At the DFT (r2SCAN) level, cubic FrAu (Pm-3m, cubic) shows an atomic volume of 40.9 Å³/atom. At the DFT-PBEsol level, hexagonal Hf4Mo3Mn5 (P-6m2, hexagonal) shows an atomic volume of 15.1 Å³/atom.